{"compound": "GdSi", "system": "(010) film, about 8 Å thick", "method": "GGA-PBEsol", "work function [eV]": 3.26}
{"compound": "NiAgCu4Al2 intermetallic", "space_group": "No. 160", "system": "(11-20)-oriented surface, t_film = 4.1 Å", "method": "r²SCAN+rVV10", "work function [eV]": 4.54}
{"compound": "Rh2In3 intermetallic", "space_group": "No. 164", "system": "(0001)-oriented surface, t_film = 16.4 Å", "method": "r2SCAN meta-GGA", "work function [eV]": 4.36}
{"compound": "ordered Hf0.5Ti0.5SeTe", "space_group": "No. 8", "system": "2D slab, 2 layers thick", "method": "HSE06+D3(BJ)", "work function [eV]": 4.96}